First-principles data

C4H9NO4Se [Pc] by r2SCAN+D3(BJ) → calculated direct band gap 4.329 eV